First-principles data

Calculations on the (100) surface of Ag2HgSI2 (Cmc21) (13.6 Å film) with LDA yield an electron affinity of 4.6 eV.

Calculations on the (100) surface of ordered Cd0.8Hg0.2Se (I-4m2) (slab thickness = 4.3 Å) with PBEsol yield an electron affinity of 4.0 eV.